MnFe3 (P-6m2), (11-20) face, 4.9 Å film / MEAM (force field) (remark: doubtful: the cells may differ in a second way, such as a distortion that only some of them made, so their differences needn't come from the stated change) / surface energy: 2.15 J/m²
TiNbCN (P4/mmm), (110) face, 4.3 Å film / DFT-PBEsol / surface energy: 1.68 J/m²
rhombohedral bismuth, (11-20) face, 9.1 Å film / DFT-PBEsol / surface energy: 0.42 J/m² [experiment: Bi (phase not stated): mean surface energy 0.55 J/m² (523 K)]
TaW (Cmmm), (100) face, 9.7 Å film / DFT-PBEsol (remark: doubtful: it includes the strain energy of another functional's geometry) / surface energy: 3.75 J/m²
rock-salt silver chloride, (001) face, 8.4 Å film / DFT-PBEsol (remark: doubtful: it includes the strain energy of another functional's geometry) / surface energy: 0.25 J/m²
Ta2Ga3 (P4/m), (100) face, 15.8 Å film / DFT-PBEsol / surface energy: 1.74 J/m²
TiMo3CN (Imm2), (100) face, 4.3 Å film / DFT-PBE / surface energy: 2.03 J/m²
NbCrAlC (P-6m2), (11-20) face, 4.5 Å film / DFT-PBEsol / surface energy: 2.71 J/m²
Ca2NH (P-3m1), (11-20) surface, 7.0 Å film / PBEsol+D3 (remark: doubtful: it includes the strain energy of another functional's geometry) / surface energy: 1.14 J/m²
CoCuAl2 (Pmn2_1), (100) face, 8.3 Å film / DFT-PBE (remark: doubtful: it includes the strain energy of another functional's geometry) / surface energy: 1.23 J/m²
KSrCO3F (P-6m2), (11-20) surface, 7.8 Å film / SevenNet-l3i5+D3(BJ) (machine-learned potential) / surface energy: 0.57 J/m²
TiW (Cmmm), (100) face, 9.4 Å film / SevenNet-l3i5 (machine-learned potential) / surface energy: 2.73 J/m²
L12 Fe3Pt, (111) face, 8.6 Å film / DFT (LDA) (remark: doubtful: it includes the strain energy of another functional's geometry) / surface energy: 2.46 J/m²
FeB-type TiSi (Pnma), (100) surface, 12.9 Å film / DFT-PBE (remark: doubtful: it includes the strain energy of another functional's geometry) / surface energy: 2.39 J/m²
TiNbRu4Al2 (R-3m), (10-10) surface, 3.7 Å film / DFT-r2SCAN (remark: doubtful: it includes the strain energy of another functional's geometry) / surface energy: 2.93 J/m²
HfTi4N5 (Immm), (001) face, 15.1 Å film / DFT-PBE (remark: doubtful: it includes the strain energy of another functional's geometry) / surface energy: 2.63 J/m²
tantalum pentoxide (C2/m), (001) face, 10.3 Å film / DFT-PBEsol / surface energy: 1.05 J/m²
Na2Ag3Cl5 (C2/m), (010) surface, 3.9 Å film / PBE+D3 (remark: doubtful: it includes the strain energy of another functional's geometry) / surface energy: 0.48 J/m²
rutile (titanium dioxide), (110) face, 13.0 Å film / DFT (LDA) (remark: doubtful: it includes the strain energy of another functional's geometry) / surface energy: 0.78 J/m² [experiment: TiO2 (rutile, P42/mnm): mean surface energy 2.2 J/m² (surface enthalpy)]
CdZnO2 (P3m1), (11-20) face, 10.1 Å film / DFT-PBE (remark: doubtful: it includes the strain energy of another functional's geometry) / surface energy: 0.60 J/m²
Au9HgSn2 (C2), (100) face, 8.7 Å film / DFT-PBE / surface energy: 0.42 J/m²
GaAl4N5 (C2/m), (100) face, 4.2 Å film / SevenNet-0 (machine-learned potential) / surface energy: 3.60 J/m²
MoFePtNi (P4mm), (110) face, 5.7 Å film / DFT-PBE / surface energy: 2.35 J/m²
TiZrO4 (P-42_1m), (100) face, 9.5 Å film / vdW-DF-cx (remark: doubtful: it includes the strain energy of another functional's geometry) / surface energy: 1.19 J/m²
CsRbCl2 (P-3m1), (10-10) face, 16.0 Å film / PET-OMAD-S (machine-learned potential) / surface energy: 0.15 J/m²
zinc-blende aluminum arsenide, (110) face, 18.2 Å film / MS2 (remark: doubtful: it includes the strain energy of another functional's geometry) / surface energy: 0.89 J/m²
Mg2CdO3 (C2/m), (100) surface, 19.8 Å film / DFT-r2SCAN (remark: doubtful: it includes the strain energy of another functional's geometry) / surface energy: 0.73 J/m²
SnSiO4 (P-42_1m), (100) face, 8.9 Å film / vdW-DF-cx (remark: doubtful: it includes the strain energy of another functional's geometry) / surface energy: 1.29 J/m²
InGaAsSb (Pmm2), (010) face, 15.4 Å film / DFT-PBE / surface energy: 0.39 J/m²
fcc silver, (111) face, 4.8 Å film / r2SCAN+rVV10 (remark: doubtful: it includes the strain energy of another functional's geometry) / surface energy: 1.15 J/m² [experiment: Ag (Fm-3m): mean surface energy 1.14 J/m² (crystal-vapour)]
Al2AsSb (P-4m2), (100) surface, 6.4 Å film / PET-MAD-S 1.6 (machine-learned potential) / surface energy: 0.74 J/m²
MnZn (Pm-3m), (110) face, 6.2 Å film / MACE-MPA-0 (machine-learned potential) / surface energy: 1.40 J/m²